Q: What does GW (G₀W₀@r2SCAN) give for tetragonal Ga2AlBAs4 (space group P-42m)?
A: The calculated band gap is 1.08 eV.

Task: estimate the HSE06+BSE result for tetragonal AlN (space group P4_2/mnm) (-2% isotropic strain within the (110) plane).
Answer: refractive index at 589 nm with excitons 2.148
In experiments on unstrained AlN (phase not stated), the refractive index is 2.2 (visible light).

Task: estimate the r²SCAN result for tetragonal LiHg2AlSe4 (space group I-4) (+2% isotropic strain within the (110) plane) (remark: doubtful).
Answer: static permittivity 14.9

Task: estimate the GGA-PBEsol result for orthorhombic VIr.
Answer: density of states within about 0.2 eV of the Fermi level 0.679 states/eV per atom, mean Fermi velocity 2.760 10⁵ m/s, shear modulus (Hill average) 129.0 GPa, Young's modulus (Hill average) 338.8 GPa, Poisson's ratio (Hill average) 0.313 and longitudinal speed of sound in a polycrystal 5.606 km/s

Q: What does GGA-PBEsol give for cubic Ba2TlTaO6 (space group Fm-3m) (+1.6% strain along the [001] axis, no transverse cell relaxation) (remark: without LO-TO splitting)?
A: The top optical phonon is 785 cm⁻¹.

Task: estimate the HSE result for tetragonal Al4PBiSb2 (space group P-4m2).
Answer: bulk modulus 60 GPa

Q: What does GGA-PBEsol give for Mn2InGa (space group P4/mmm) (on the lattice of Ti2InGa)?
A: The lowest optical phonon at the zone centre (negative if imaginary) is 66.57 cm⁻¹.

Q: What does r²SCAN give for tetragonal LaRh2Si2N (space group I4/mmm) (+4.5% isotropic strain within the (100) plane) (remark: without LO-TO splitting)?
A: The top optical phonon is 793 cm⁻¹.

Task: estimate the r²SCAN result for tetragonal Ca2PdH4 (space group I4/mmm).
Answer: volume 12.4 Å³ per atom

Q: What does PET-MAD-S 1.6 (machine-learned potential) give for cubic BaPt4Cd (space group F-43m) (+2% isotropic strain within the (001) plane)?
A: The volume is 19.8 Å³ per atom.

Task: estimate the PET-OMat-S (machine-learned potential) result for trigonal Li3CeBi2 (space group P-3m1) (ε_biax = +1.5% in the (10-10) plane, all other strains zero).
Answer: energy relative to the unstrained cell 2.908 meV/atom and mean in-plane stress, positive in tension 1.236 GPa

Task: estimate the HSE result for beta-Ga2Se3.
Answer: calculated smallest direct gap 2.125 eV
Experiment gives it a band gap of 1.98 eV (β, 300 K, electrical).

Q: What does GGA-PBEsol give for rhombohedral ordered ZnSe0.25Te0.75 (space group R3m)?
A: The bulk modulus is 53 GPa.

Task: estimate the RPA@PBEsol result for hexagonal WTaTiC3 (space group P-6) (remark: doubtful: it includes the strain energy of another functional's geometry).
Answer: energy of formation -0.17 eV per atom

Q: What does MACE-MPA-0 (machine-learned potential) give for monoclinic InGaB3N5 (space group Cm) (remark: without LO-TO splitting)?
A: The top optical phonon is 896 cm⁻¹.

Task: estimate the r²SCAN result for rhombohedral LiHgN (space group R3m).
Answer: density 7.952 g/cm³, mean distance to the nearest neighbour 2.092 Å, lattice constant a 3.118 Å, lattice constant c 32.96 Å and mean distance from the Hg site to its 12 nearest neighbours 3.132 Å

Task: estimate the GGA-PBEsol result for rhombohedral Na2ScO6Cl (space group R-3).
Answer: volume 10.0 Å³ per atom

Task: estimate the GGA-PBEsol result for triclinic Pt4AsP6N (space group P1).
Answer: bulk modulus 183 GPa

Q: What does optB88-vdW give for CsY2TlSe4 (space group P-6m2) (+1% uniaxial strain along [0001], other dimensions held)?
A: The energy relative to the unstrained cell is 0.662 meV/atom and the uniaxial stress, positive in tension is 0.731 GPa.

Task: estimate the r2SCAN+D3(BJ) result for LaGaO2S (space group P4mm).
Answer: mean electron mass 0.25 electron masses

Task: estimate the GW (G₀W₀@r2SCAN) result for monoclinic Ga2AlSbAs2 (space group Cm).
Answer: calculated smallest direct gap 1.625 eV

Task: estimate the PET-MAD-S 1.6 (machine-learned potential) result for GaVO4 (space group Fd-3m) (remark: without LO-TO splitting).
Answer: top optical phonon 988 cm⁻¹

Task: estimate the DFT-LDA result for wurtzite MgSe.
Answer: energy of formation -1.25 eV per atom
In experiments on MgSe (NaCl type (B1), Fm-3m), the formation enthalpy is -272 kJ/mol, or -1.41 eV/atom (298 K).

Task: estimate the MACE-MPA-0 (machine-learned potential) result for monoclinic Au2CuSn (space group Pm).
Answer: lowest optical phonon at the zone centre (negative if imaginary) 39.45 cm⁻¹